First-principles data

LaAg5 [P6/mmm], Mg substituting for Ag (6-fold site), 1 in 30 | DFT-r2SCAN | DOS within ~0.4 eV of EF: 0.598 states/eV per atom
AuAg15In4 [P4/mmm], Si substituting for In (site 2 of 2), 1 in 8 | DFT-PBEsol | DOS within ~0.4 eV of EF: 0.296 states/eV per atom
In3AlP2Sb2 [P1], Si substituting for Al (next to 3 P and 1 Sb), 1 in 4 | SCAN (remark: doubtful: it includes the strain energy of another functional's geometry) | energy of substitution: 1.82 eV
Sn3Rh2RuMg3 [No. 189], neutral tin-on-magnesium antisite (Sn_Mg), relative to the pure elements, supercell of 27 atoms | DFT-r2SCAN | energy of formation: 0.39 eV